Computed values

Task: estimate the HSE06 on r²SCAN+rVV10 geometries result for a free-standing (010) film of 4 cation layers cut from polar orthorhombic (Pca21) Hf0.5Zr0.5O2 (polar axis c, Hf and Zr in alternate planes, with 2 H2O taken up on each face per 27 Å² cell) (remark: not checked against measurements; sensitive to the arrangement of H; the k-mesh can miss a band edge).
Answer: EA (average of both surfaces) 2.28 eV